{"compound": "Sn2GeSi7", "space_group": "Cm", "system": "-2% biaxial strain in the (010) plane", "method": "PBE", "calculated band gap [eV]": 0.31}
{"compound": "Ba₂SrO₃", "space_group": "P3̄m1", "system": "at 1 GPa", "method": "HSE06@PBE", "calculated band gap [eV]": 3.94}
{"compound": "Nb₃V₂CN₄", "space_group": "Amm2", "method": "r2SCAN", "calculated band gap [eV]": 0.00}
{"compound": "PdInSn₂", "space_group": "P3̄m1", "system": "(101̄0) in-plane biaxial strain of +2.4%, no out-of-plane cell relaxation", "method": "revPBE", "calculated band gap [eV]": 0.00}